DFT results

Within r2SCAN, InAlSb2 in R3m is found to have a calculated band gap of 0.84 eV. Co₄Ni₅ in I4/mmm was studied in EAM (force field), where its volume equals 11.0 Å³ per atom.